Calculated properties

PBEsol predicts that the (100) surface of LaCo2Ge2 in I4/mmm (8.0 Å film) has a surface energy of 1.54 J/m². PBE gives the (112̄0) surface of NaSbSSe in R3m (thickness t = 4.1 Å) a surface energy of 0.12 J/m². PET-OMat-S (machine-learned potential) predicts that the (112̄0) surface of Cd₄HgSSe₄ in R3m (thickness t = 4.3 Å) has a surface energy of 0.19 J/m². PW91 predicts that the (010) surface of CoP₂ (cobalt diphosphide) in P2₁/c (thickness t = 8.3 Å) (remark: doubtful: it includes the strain energy of another functional's geometry) has a surface energy of 1.71 J/m².